Computed values

Compound, Space group, Case, Theory, Result, experiment
Sr2SnTiO6, P4/mmm, started as P4mm, r2SCAN, mass density 5.708 g cm⁻³; avg. NN distance rNN 2.131 angstrom; a 3.999 angstrom; lattice constant c 7.965 angstrom; minimum nearest-neighbour distance for Sn 1.999 angstrom, -
PtMoSe₄, P6̄m2, -, PBE+D3(BJ), mass density 8.394 g cm⁻³; avg. NN distance rNN 2.545 angstrom; a 3.352 angstrom; lattice constant c 12.34 angstrom; average distance from the Pt site to its 6 nearest neighbors 2.548 angstrom, -
Al₅Ni, Amm2, -, PBEsol, mass density 3.634 g cm⁻³; avg. NN distance rNN 2.642 angstrom; a 4.412 angstrom; lattice constant b 2.829 angstrom; lattice constant c 14.18 angstrom; average distance from the Ni site to its 12 nearest neighbors 2.694 angstrom, -
C15 Mo₂Zr, -, -, PBEsol, mass density 8.815 g cm⁻³; avg. NN distance rNN 2.815 angstrom; a 7.528 angstrom; average distance from the Mo site to its 6 nearest neighbors 2.662 angstrom, "density = 8605 kg/m³ (C15 Laves, polycrystal, theoretical density from lattice constant, XRD), a = 7.591 Å (Laves)"
ScCuSi₂O₆, C2/c, -, PBEsol, "mass density 3.121 g cm⁻³; avg. NN distance rNN 1.677 angstrom; a 10.59 angstrom; lattice constant b 11.45 angstrom; lattice constant c 5.001 angstrom; ∠(a, c) of the conventional cell 113.8 degrees", -
WC-type TaC, P6̄m2, -, LDA, mass density 14.44 g cm⁻³; avg. NN distance rNN 2.242 angstrom; a 3.003 angstrom; lattice constant c 2.842 angstrom; minimum nearest-neighbour distance for Ta 2.242 angstrom, "TaC (NaCl type, Fm-3m): density = 14.5 g/cm³ (X-ray density)"
cubic pyrochlore Ta₂Ca₂O₇, -, -, PBEsol, mass density 6.521 g cm⁻³; avg. NN distance rNN 2.049 angstrom; a 10.41 angstrom; average distance from the Ca site to its 2 nearest neighbors 2.254 angstrom, a = 10.42 Å (pyrochlore)
MoZrN₂, P6̄m2, -, PBE, mass density 8.111 g cm⁻³; avg. NN distance rNN 2.197 angstrom; a 3.002 angstrom; lattice constant c 5.645 angstrom; average distance from the Zr site to its 6 nearest neighbors 2.317 angstrom, -
HfSi₂, Fddd, -, PBE, mass density 8.018 g cm⁻³; avg. NN distance rNN 2.639 angstrom; a 5.057 angstrom; lattice constant b 8.631 angstrom; lattice constant c 8.907 angstrom; average distance from the Hf site to its 10 nearest neighbors 2.815 angstrom, "HfSi2 (orthorhombic, Cmcm): density = 8.03 g/cm³ (theoretical (X-ray) density)"
Ni2OTe, P21/m, -, PBE, "mass density 7.546 g cm⁻³; avg. NN distance rNN 2.186 angstrom; a 6.234 angstrom; lattice constant b 3.082 angstrom; lattice constant c 6.292 angstrom; ∠(a, c) of the conventional cell 108.2 degrees", -
MoLiCsO₄, Cm, -, PBEsol, "mass density 3.175 g cm⁻³; avg. NN distance rNN 1.938 angstrom; a 14.12 angstrom; lattice constant b 6.143 angstrom; lattice constant c 7.278 angstrom; ∠(a, c) of the conventional cell 96.61 degrees", -
Zr₂NSe, P4/mmm, -, PBE, mass density 6.903 g cm⁻³; avg. NN distance rNN 2.548 angstrom; a 3.603 angstrom; lattice constant c 5.103 angstrom; average distance from the Se site to its 6 nearest neighbors 2.549 angstrom, -